{"formula": "CaIr2Zn5", "sg": "Immm, No. 71", "xc": "r²SCAN", "electronic density of states N(E_F) with SO coupling [per eV per atom]": 0.35, "cohesive energy per atom with spin-orbit coupling (SOC) [eV/atom]": 3.03}
{"formula": "Ag2SbBr6", "sg": "Pnnm, No. 58", "xc": "r²SCAN+rVV10", "electronic density of states N(E_F) with SO coupling [per eV per atom]": 0.78}
{"formula": "W3Cr13", "sg": "Amm2, No. 38", "xc": "r²SCAN", "electronic density of states N(E_F) with SO coupling [per eV per atom]": 0.16, "cohesive energy per atom with spin-orbit coupling (SOC) [eV/atom]": 4.14}
{"formula": "AgAu2Sn3", "sg": "Pnma, No. 62", "xc": "r²SCAN", "electronic density of states N(E_F) with SO coupling [per eV per atom]": 0.34}
{"formula": "Pt3GaB", "sg": "P2_1/m, No. 11", "xc": "r²SCAN", "electronic density of states N(E_F) with SO coupling [per eV per atom]": 0.24}
{"formula": "AgAuNb2Se4", "sg": "P-3m1, No. 164", "xc": "r²SCAN", "electronic density of states N(E_F) with SO coupling [per eV per atom]": 0.13}
{"formula": "K4Pu3HfTe8", "sg": "R-3m, No. 166", "xc": "r²SCAN+rVV10", "electronic density of states N(E_F) with SO coupling [per eV per atom]": 0.92}
{"formula": "Sc6Pb5", "sg": "Ibam, No. 72", "xc": "r²SCAN", "electronic density of states N(E_F) with SO coupling [per eV per atom]": 0.61}